Calculated properties

With MACE-MPA-0+D3(BJ) (machine-learned potential), we obtain for Si2CN4 [Aea2] (-2.4% biaxial strain in the (001) plane) an E(ε) − E(0) of 17.51 meV per atom and a mean in-plane normal stress in the tension-positive convention of -7.286 GPa.
With PBE, we obtain for tetragonal AlGa₂InSb₄ [P4̄m2] (-1.5% biaxial strain in the (100) plane, other dimensions held) a calculated electronic band gap of 0.00 eV.